Computed values

At the CCSD(T)//ωB97X-D3(BJ) level, the gas-phase dissociative ionization e⁻ + NHiPr → NiPr⁺ (rearranged) + H + 2 e⁻ (parent molecule: isopropylaminyl radical) (remark: not checked against measurements) shows a thermochemical threshold at 0 K of 10.13 eV.